Simulation summary

Compound; Space group; System; Method; Result; experiment
Mn2AlGe2; P6_3/mmc, hexagonal; -; r2SCAN meta-GGA; net magnetic moment 0.0 μB/atom; -
Y2AgNiO5; Pna2_1, orthorhombic; -; r2SCAN+U; "largest atomic moment 1.66 μB; magnetisation 0.00 T; lead of parallel spins over the best other order -20 meV per magnetic atom"; -
LiCu3SiTe4; P2221; -; HSEsol; volume 23 Å³/atom; -
Na8CeZr3O12; C2, monoclinic; -; HSE06 hybrid DFT; volume 13 Å³/atom; -
MgMo2O5; Cmcm, orthorhombic; -; spin-polarised G0W0 from HSE06 (with r2SCAN+U's spin-orbit coupling added); "splitting of the conduction edge between the spins by G0W0 from HSE06 with spin-orbit coupling 0.00 eV; band gap by G0W0 from HSE06 with spin-orbit coupling 2.42 eV; margin from the conduction edge up to the lowest empty d level by G0W0 from HSE06 with spin-orbit coupling 0.00 eV"; -
Mo5S12; C2, monoclinic; NSP calculation; rev-vdW-DF2; formation energy -0.4 eV/atom; -
CoPd7Se8; P-4; -; r2SCAN meta-GGA; net magnetic moment 0.0 μB/atom; -
GeSi3; C2/m; -; r2SCAN meta-GGA; "density 3.14 g/cm³; energy above competing phases 6 meV/atom; cohesive energy 4.46 eV/atom"; -
Th4Ir7Cu(11-26) surface; R-3m, rhombohedral; -; r2SCAN meta-GGA; surface energy 1.8 J/m2; -
Li3Mg6Sb3N2; P-3m1, trigonal; -; HSE06 hybrid DFT; theoretical band gap 0.0 eV; -
CrNb12O10; P4/mmm; -; r2SCAN meta-GGA; "density 7.40 g/cm³; energy above competing phases 45 meV/atom; cohesive energy 6.63 eV/atom; states at Fermi level 0.33 per eV per atom"; -
Cr3BC; Cmcm, orthorhombic; -; r2SCAN meta-GGA; formation energy -0.1 eV/atom; -
BiMnRhSe4; Pnma, orthorhombic; -; r2SCAN+rVV10; "largest atomic moment 4.23 μB; magnetisation 0.00 T; lead of parallel spins over the best other order -13 meV per magnetic atom"; -
NaCl-type thorium monocarbide; -; -; DFT (PBEsol); bulk modulus 139 GPa; bulk modulus 125 GPa
TiMo6Mn(13-41) surface; R-3m, rhombohedral; -; DFT (PBEsol); surface energy 3.3 J/m2; -
Ag3Sn5Bi2; P3m1; -; r2SCAN+rVV10; net magnetic moment 0.0 μB/atom; -
YMgCo2; Pmma, orthorhombic; double counting: fixed, bands: pbesol, kelvin: 600; PBEsol+DMFT at 600 K with a fixed double counting, paramagnetic; "paramagnet's gap by DMFT 0.0 eV; mass enhancement by DMFT 2.15; electronic heat capacity coefficient γ by DMFT, per formula unit 56.4 mJ/(mol K²); paramagnet's largest lasting local moment along one axis by DMFT 0.79 μB; largest instantaneous local moment along one axis by DMFT 1.58 μB"; -
NiTe2; Pnnm; -; r2SCAN+rVV10; "density 7.75 g/cm³; energy above competing phases 64 meV/atom; cohesive energy 3.49 eV/atom; states at Fermi level 0.57 per eV per atom"; NiTe2 (melonite, P-3m1): density 7.58 g/cm³ (298 K, X-ray cell volume)
HgTeS3; P3_1, trigonal; -; r2SCAN meta-GGA; formation energy 0.0 eV/atom; -
ScNbTcIn; I-4m2, tetragonal; -; r2SCAN meta-GGA; "density 7.81 g/cm³; cohesive energy 4.65 eV/atom; states at Fermi level 0.694 per eV per atom"; -
YBiIrO5; P-4m2, tetragonal; -; r2SCAN+rVV10; formation energy -2.0 eV/atom; -
Mg2Sc2O5; C2/m, monoclinic; -; r2SCAN meta-GGA; theoretical least direct gap 4.77 eV; -
LiTl3Lu2Cd3Zn3Mn2S13; P3m1, trigonal; -; r2SCAN meta-GGA; "density 5.42 g/cm³; cohesive energy 3.69 eV/atom"; -
Y2TiSnO6; P21/m; -; r2SCAN+rVV10; "density 5.22 g/cm³; energy above competing phases 44 meV/atom; cohesive energy 6.72 eV/atom"; -